Calculations on the neutral oxygen interstitial in KBi<sub>2</sub> [Fd-3m] (24-atom cell, Bi-rich) with GGA-PBEsol (remark: doubtful: it includes the strain energy of another functional's geometry) yield an energy of formation of -1.19 eV.
With r²SCAN, we obtain for the neutral lithium interstitial in cristobalite-type BPO<sub>4</sub> (30-atom cell, from the pure elements) an energy of formation of 2.83 eV.
With GGA-PBE, we obtain for a neutral Ti vacancy in TiPtSi [Pnma] (24-atom cell, from the pure elements) (remark: doubtful: it includes the strain energy of another functional's geometry) an energy of formation of 3.06 eV.
Calculations on a neutral Se-on-Sn antisite (next to 6 Se) in SnMoS2Se2 [P3m1] (36-atom cell, from the pure elements) with optB88-vdW (remark: doubtful: it includes the strain energy of another functional's geometry) yield an energy of formation of 0.25 eV.
Measurements on Ti (P63/mmc) find a vacancy formation energy of 1.27 eV. Calculations on a neutral vacancy in α-Ti [P6<sub>3</sub>/mmc] (36-atom cell, from the pure elements) with MEAM (force field) yield an energy of formation of 1.49 eV.
With GGA-PBEsol, we obtain for a neutral Mo interstitial in Ti2Mo2CN [I-4m2] (30-atom cell, from the pure elements) (remark: doubtful: it includes the strain energy of another functional's geometry) an energy of formation of 3.09 eV.
With PET-MAD-S 1.6 (machine-learned potential), we obtain for a neutral selenium-on-molybdenum antisite defect in TiMoSSe<sub>3</sub> [P3m1] (24-atom cell, from the pure elements) (remark: doubtful: it includes the strain energy of another functional's geometry) an energy of formation of 5.44 eV.
With GGA-PBE, we obtain for the neutral iodine vacancy in Ca<sub>2</sub>NI [R-3m] (28-atom cell, from the pure elements) (remark: doubtful: it includes the strain energy of another functional's geometry) an energy of formation of 2.74 eV.
Calculations on a neutral tellurium-on-sulfur antisite defect in ordered GaTe<sub>0.75</sub>S<sub>0.25</sub> [P3m1] (under -2% of biaxial strain in the (0001) plane, 32-atom cell, from the pure elements) with PET-OMAD-S+D3(BJ) (machine-learned potential) yield an energy of formation of 0.57 eV.
Calculations on the neutral platinum vacancy in Ir<sub>7</sub>Pt [Cmmm] (32-atom cell, Ir-rich) with r²SCAN yield an energy of formation of 1.58 eV.
With r²SCAN, we obtain for a neutral aluminum-on-gallium antisite defect in ordered Ga<sub>0.4</sub>Al<sub>0.6</sub>Sb [Imm2] (30-atom cell, from the pure elements) an energy of formation of -0.05 eV.
With revPBE, we obtain for a neutral gallium-on-aluminum antisite defect (site 3 of 3) in Ga<sub>2</sub>Al<sub>5</sub>As<sub>7</sub> [P1] (28-atom cell, from the pure elements) (remark: doubtful: it includes the strain energy of another functional's geometry) an energy of formation of 0.31 eV.
With SevenNet-0 (machine-learned potential), we obtain for a neutral In vacancy (site 1 of 4) in In4AlP5 [Cm] (30-atom cell, from the pure elements) an energy of formation of 2.72 eV.
With PET-OMat-S (machine-learned potential), we obtain for a neutral Nb-on-Ti antisite in TiNbB4 [P-3m1] (54-atom cell, from the pure elements) an energy of formation of 1.15 eV.
With PBEsol+D3(BJ), we obtain for the neutral cadmium vacancy in CdTe [P3m1] (36-atom cell, Cd-rich) (remark: doubtful: it includes the strain energy of another functional's geometry) an energy of formation of 2.43 eV.
Calculations on the neutral germanium vacancy in antifluorite Mg<sub>2</sub>Ge [Fm-3m] (24-atom cell, Mg-rich) with SevenNet-0 (machine-learned potential) yield an energy of formation of 1.26 eV.
With GGA-PBEsol, we obtain for the neutral rhodium vacancy in cubic Laves phase YRh<sub>2</sub> (24-atom cell, Y-rich) an energy of formation of 1.38 eV.
Calculations on the neutral silicon self-interstitial in ordered Sn<sub>0.25</sub>Ge<sub>0.125</sub>Si<sub>0.625</sub> [P-42m] (32-atom cell, from the pure elements) with PET-MAD-S 1.6 (machine-learned potential) yield an energy of formation of 3.31 eV.
With PBE+rVV10L, we obtain for the neutral platinum vacancy (next to 12 Pt) in OsPt<sub>4</sub> [R-3m] (35-atom cell, Pt-rich) (remark: doubtful: it includes the strain energy of another functional's geometry) an energy of formation of 0.99 eV.
Calculations on the neutral zinc vacancy in K<sub>3</sub>ZnH<sub>5</sub> [I4/mcm] (36-atom cell, from the pure elements) with MACE-MPA-0 (machine-learned potential) yield an energy of formation of 2.24 eV.
With PET-OMat-S (machine-learned potential), we obtain for a neutral Al-on-Si antisite in Ti5AlSiC3 [R3m] (40-atom cell, from the pure elements) an energy of formation of 0.46 eV.
Calculations on a neutral boron-on-arsenic antisite defect (site 1 of 3) in AlBAs<sub>2</sub> [I2<sub>1</sub>2<sub>1</sub>2<sub>1</sub>] (32-atom cell, from the pure elements) with r²SCAN yield an energy of formation of 2.58 eV.
With PBE+D3(BJ), we obtain for a neutral Mo vacancy in 2H-MoS2 [P63/mmc] (under +1.5% of biaxial strain in the (0001) plane, 24-atom cell, S-rich) an energy of formation of 3.89 eV.
With MACE-MPA-0 (machine-learned potential), we obtain for a neutral indium-on-aluminum antisite defect in ordered Al<sub>0.75</sub>In<sub>0.25</sub> [R-3m] (under -1.5% of biaxial strain in the (111) plane, 36-atom cell, In-rich) an energy of formation of 0.49 eV.